DFT results

pristine Al(111), surface Al atom (bonded to 8 Al, and to Si of the adsorbate; 0.1 Å above the adsorbate-free surface's top heavy atom; one of 2 alike) beside the adsorbed product of the step SiH2Cl* → SiH2* + Cl* (earlier: SiH2Cl2 dissociates at its bond to Cl), adsorbate coverage of 0.91 per nm² | r2SCAN+rVV10 (remark: the product may have lower forms) | min. Al-Al bond distance: 2.71 Å | upper end of the Al–Al bond-length range: 2.96 Å | r(Al_surf–Si_ads): 2.47 Å